[r2SCAN+rVV10] pristine GaN(10-10), O atom (bonded to N, and to Ga of the surface) of intact adsorbed N2O, coverage = 1.01/nm2: O–N bond length = 1.36 Å, adsorbate–surface O–Ga bond length = 1.87 Å, vertical offset Δz from the highest non-H atom of the pre-adsorption surface = 1.8 Å